B at the Σ3 (112)[1-10] symmetric tilt grain boundary in bcc W, one solute atom per 0.74 nm² by DFT-r2SCAN (remark: this method missed its lab check) => segregation energy from an interstitial site in bulk W (negative if bound) (most stable site) -1.70 eV
oxygen at the coincidence-lattice interface between the (001) faces of W and TiN, A = 0.80 nm² per solute, coincidence lattice of 8:9 surface meshes, azimuthal rotation 45°, TiN strained by -0.2% and -0.2% by DFT-PBEsol (remark: not checked against measurements; an idealized interface, with no sites tried inside the TiN) => segregation energy from an interstitial site in bulk W (negative if bound) (most stable site) -3.72 eV